* otherwise H-terminated Si(001)-2×1, band of the Si-H stretch of SiH bonded to Ge and two Si (one mode per cell) at the reacting site after the step SiH4(g) → SiH3* + H* (at the two atoms of one dimer (bare Si and bare Ge)), simulation cell of 2.4 nm²: DFT (PBEsol) (remark: not checked against measurements; the product may have lower forms) infrared intensity (per cell, field normal to the surface) 11 km/mol
* OH-terminated α-cristobalite SiO2(101) with 4.9 single Si-OH groups per nm², band of the rock of CH3 bonded to N (the 3rd highest in wavenumber of 4 such; one mode per cell) at the reacting site after the step O-H* + SiMe2(NMe2)2 → O-SiMe2(NMe2)* + HNMe2, simulation cell of 1.6 nm²: rev-vdW-DF2 (remark: not checked against measurements; the product may have lower forms) infrared intensity (per cell, field normal to the surface) 7.0 km/mol